Calculated properties

## orthorhombic In2Te3 in No. 44
r2SCAN+D3 results
electronic permittivity: 9.09

## rock-salt NaBr in No. 225
DFT-r2SCAN results
electronic permittivity: 2.72
lab value: electronic permittivity = 2.6 (NaCl structure, 290 K)